DFT results

At the HSE06 + transition-state theory with a kT/h prefactor level, a dangling bond on a Ga atom back-bonded to two As and one O, near the interface between Al₂O₃ and GaAs(001) terminated by Ga (0.5 Å into the GaAs from interface 2, the lower cation-terminated (001) face of GaAs against Al2O3, total charge 0, reaction: Ga• + NH3 → Ga-NH2 + H) (remark: one path at one site in one model; the released atom ends up bonded, not free; not checked against measurements) shows a decadic logarithm of the ZPVE-corrected rate constant of the reverse reaction in s⁻¹ at 125 °C of 8.0 and a decadic logarithm of the ZPVE-corrected rate constant of the reverse reaction in s⁻¹ at 400 °C of 10.2. According to HSE06 ΔSCF on r2SCAN geometries, a Ga atom (with a share of the trapped electrons; neighbours O at 1.82, 1.88 and 1.91 Å; nearest metal Ga at 2.63 Å; 1.57 Å from the defect) at an O vacancy (charge 0; the missing O was bonded to 1 In and 2 Ga; nearest metals Ga at 1.6 Å, Ga at 1.7 Å, In at 2.0 Å, Ga at 3.0 Å and Ga at 3.3 Å) in amorphous InGaZnO_x (In/Ga/Zn molar ratio 1/4/1) (remark: not checked against measurements; a learned potential made the glass) has a XPS chemical shift ΔEb of the Ga 2p level relative to its mean in the defect-free film of -0.10 eV. According to TASK on r2SCAN geometries, SiC (polytype 3C, space group F-43m, dopant B, Si-site dopant occupancy 3.7%, concentration 1.8×10²¹ cm⁻³) (periodic dopants in charge state q = 0, undoped lattice parameters from r2SCAN, w/o SOC) (remark: not checked against measurements) has a rigid-band EV − EF of the undoped host at the same hole density of 0.187 eV and a density of states at EF with the host bands unperturbed and EF shifted to give the same hole concentration of 1.3e+22 per eV per cm³. At the RPBE//rev-vdW-DF2 level, B2(ads) on CoSi(100) with Co/Si termination (remark: the same calculation in rev-vdW-DF2 missed its lab check; the surface itself rearranges) shows a formation energy referenced to gas-phase BH₃ and H₂ of -1.11 eV. At the transition-state theory on ωB97M-V//r2SCAN+rVV10 level, Mo(CO)6 adsorbed on a full inhibitor layer of CF3COOH (bound by CF3COOH + OH* → C2O2F3* + H2O; 3.6 per nm²), less one molecule per cell, on amorphous Al₂O₃ surface with an OH density of 7.2 nm⁻² (surface cell area 1.11 nm², p = 10 Pa) (remark: not checked against measurements; one patch of a glass that a learned potential made; the slab has a lower form; with estimated vibrations) shows a base-10 logarithm of the equilibrium fractional coverage of the intact adsorbate at 250 °C, without reactions of -2.3. According to r2SCAN+rVV10, vacancy-compensated La-doped Hf₀.₅Zr₀.₅O₂ (monoclinic, P21/c) with 12.5% La on cation sites and 3.12% vacancies on O sites (stress-free, Hf₁₄Zr₁₄La₄O₆₂ SQS supercell, one configuration) has an effective coordination number of lanthanum of 6.6, an average first-shell bond length of La of 2.396 Å, an effective coordination number of hafnium of 6.4, an average first-shell bond length of Hf of 2.123 Å, an effective coordination number of zirconium of 6.5 and an average first-shell bond length of Zr of 2.140 Å. According to scalar-relativistic LDA, the isolated neutral Sc–Mn diatomic system (lowest-energy state found, with respect to the isolated atoms) (remark: not checked against measurements) has an energy relative to the separated atoms at R = 0.5 Å of 988.8 eV, an energy relative to the separated atoms at R = 0.6 Å of 522.5 eV, an energy relative to the separated atoms at R = 0.7 Å of 278.0 eV, an energy relative to the separated atoms at R = 0.8 Å of 154.4 eV, an energy relative to the separated atoms at R = 0.9 Å of 88.47 eV and an energy relative to the separated atoms at R = 1 Å of 51.08 eV. According to r²SCAN, a single Mg interstitial in amorphous sp² BN (average of the lowest-energy sites of the cells) (remark: not checked against measurements; the glass is a bond-switching model; a charge between them is left out, as it didn't stay on the guest) has a (0/2+) thermodynamic transition level above the valence band edge of 0.49 eV.